DFT results

Q: What does ωB97M-V//ωB97X-D3(BJ) give for the gas-phase dissociation IrOF4⁻ → IrOF3⁻ + F (remark: not checked against measurements; a ground state's spin is unsure)?
A: The 0 K dissociation energy is 2.94 eV.

Q: What does r²SCAN give for heavily zinc-doped GaN (P63mc, 6.25% of the gallium replaced, 2.7×10²¹ dopant atoms/cm³) (non-SOC calculation, ordered array of neutral impurities, host at its undoped r2SCAN lattice constants) (remark: not checked against measurements)?
A: The energy shift on doping of the lowest component of the split valence band maximum in the minority-spin channel is -0.258 eV, the lowest Ev sublevel spectral weight (minority spin) is 30 %, the shift due to doping of the second-lowest minority-spin level arising from the splitting of the valence band maximum (VBM) is 0.337 eV and the VBM spectral weight in the second lowest of its split levels (minority spin) is 67 %.